Computed values

Crystal & System & Functional & Remark & Result \\
\hline
SiCl₄ on the Si-terminated (101̄2) surface of TaSi₂ precovered with 7.9 Cl/nm² & in-plane cell area 1.53 nm² & rev-vdW-DF2 & the surface itself rearranges; the layer rearranges into a lower form than its reference; may include a further rebuilding of the surface & r_max(Cl–Si), adsorbate-internal bonds 2.04 Å \\
Si2Cl6 adsorbed on Si-terminated tetragonal MoSi2(112) precovered with 16.9 Si per nm² & 1.24 nm² cell & rev-vdW-DF2 & the surface itself rearranges; the layer rearranges into a lower form than its reference; the layer has a lower arrangement that the search missed & r_max(Cl–Si), adsorbate-internal bonds 2.06 Å; Si–Si bond length in the adsorbate 2.38 Å \\
SiCl₄ on the Si-terminated (111) surface of NiSi₂ precovered with 5.2 Cl/nm² & in-plane cell area 1.15 nm² & rev-vdW-DF2 & - & r_max(Cl–Si), adsorbate-internal bonds 2.04 Å \\
SiHCl₃ adsorbed on Si-terminated CoSi₂(111) precovered with 1.3 iPr-amd per nm² & 1.49 nm² cell, iPr-amd: N,N'-diisopropylacetamidinate & rev-vdW-DF2 & - & r_max(Cl–Si), adsorbate-internal bonds 2.05 Å; Si–H bond distance in the adsorbate 1.48 Å \\